We ran r2SCAN + transition-state theory on O-vacancy defect in a-In-Ga-Zn-O of metal composition In:Ga:Zn = 5:1:6 (atomic) (sample #5, 162 atoms) (remark: a learned potential made the glass; not checked against measurements) and found that its lg(D / cm² s⁻¹) at 100 °C, Fermi level at E_C, with trapping at charge 0 is -15.0, its lg(D / cm² s⁻¹) at 200 °C, Fermi level at E_C, with trapping at charge 0 is -12.1, its lg(D / cm² s⁻¹) at 300 °C, Fermi level at E_C, with trapping at charge 0 is -10.2 and its lg(D / cm² s⁻¹) at 400 °C, Fermi level at E_C, with trapping at charge 0 is -8.9. When an O vacancy in amorphous Ga-Zn oxide (Ga:Zn = 1:5) (150-atom sample no. 1) is calculated with HSE06 + transition-state theory with r2SCAN prefactors (remark: a learned potential made the glass; not checked against measurements), the base-10 logarithm of the defect diffusivity in cm²/s at 100 °C in the +2 charge state is -21.5, the base-10 logarithm of the defect diffusivity in cm²/s at 200 °C in the +2 charge state is -17.3, the base-10 logarithm of the defect diffusivity in cm²/s at 300 °C in the +2 charge state is -14.6 and the base-10 logarithm of the defect diffusivity in cm²/s at 400 °C in the +2 charge state is -12.6.